Computed values

According to r2SCAN+rVV10, MgMnCo3Ge in P63mc has a largest atomic magnetic moment of 3.88 μ_B, a saturation magnetic polarisation J$_s$ of 1.29 T, an absolute spin polarisation at the Fermi level of 12 % and a ferromagnetic stabilization energy relative to the lowest competing magnetic order of 33 meV per magnetic atom.

At the r2SCAN+U+rVV10 level, FeO(OH)·H$_2$O in #36 shows a largest atomic magnetic moment of 3.84 μ_B, a saturation magnetic polarisation J$_s$ of 0.00 T and a ferromagnetic stabilization energy relative to the lowest competing magnetic order of -186 meV per magnetic atom.